Calculated properties

DFT (r2SCAN) gives Mg2Ag7Sn2Bi (Cmmm) a mean Bader charge (Mg) of 1.55 e, a mean Bader charge (Ag) of -0.34 e, a mean Bader charge (Sn) of -0.40 e and a mean Bader charge (Bi) of 0.11 e.

r²SCAN+rVV10 predicts that NpBi₂Tl₂S₆ (C2/m) has an electron density of states mass of 4.5 m_e, an effective density of conduction states at 300 K of 2.4e+20 per cm³, a distance to the next conduction band of its spin of 0.00 eV, a distance to the conduction bottom of the other spin of 0.45 eV, a hole mass of 1.6 m_e and a hole density of states mass of 1.9 m_e.

DFT (r2SCAN) predicts that MgCo3B2 (P6422) has a resistivity times mean free path along worst axis of 82.6 ×10⁻¹⁶ Ω m².

r²SCAN+U predicts that PaFe₂AcO₈ (I-4m2) has an energy above hull of 183 meV/atom, a density of 6.59 g/cm³ and a formation energy with spin-orbit coupling of -2.556 eV/atom.

r²SCAN+SOC predicts that Rb₂TeO₃ (C2/m) has a valence spin splitting of 0.00 meV, a valence spin splitting coefficient α of 0.00 eV Å, a conduction spin splitting of 0.00 meV and a conduction spin splitting coefficient α of 0.00 eV Å.

DFT (r2SCAN) gives Ga₄Mn₂Ti (I4/mmm) a mean Bader charge (Ti) of 1.23 e, a mean Bader charge (Mn) of 0.30 e and a mean Bader charge (Ga) of -0.46 e.

r²SCAN+rVV10 gives Cs2LiPa2Se6 (C2/m) a formation energy of -1.60 eV/atom.

DFT (r2SCAN) gives Y12Pd6Sn (Im-3) a shear modulus of 24.3 GPa, a Young's modulus of 64.6 GPa, a Poisson ratio of 0.33, a density of 6.10 g/cm³, a hydrostatic bulk modulus of 63.7 GPa and a universal anisotropy index of 0.16.

DFT (r2SCAN) gives GaZnCuTi (Pmmm) a volume of 14.2 Å³/atom.

DFT (r2SCAN) predicts that Sc2InGe2 (P4/mbm) has a field gradient Vzz (Sc) of 2.31 ×10²¹ V/m², a field gradient's asymmetry (Sc) of 0.06, a quadrupole coupling size (Sc) of 12.3 MHz, a highest NQR line (Sc) of 2.63 MHz, a field gradient Vzz (In) of -5.11 ×10²¹ V/m² and a field gradient's asymmetry (In) of 0.00.

DFT (r2SCAN) predicts that In₄CuIr (P4/mmm) has a reflectance (450 nm) of 52 %, a reflectance (550 nm) of 54 %, a reflectance (633 nm) of 65 % and a reflectance (650 nm) of 66 %.

DFT (r2SCAN) predicts that SnGa₃Pd₄Y₂ (P-4m2) has a formation energy of -0.81 eV/atom.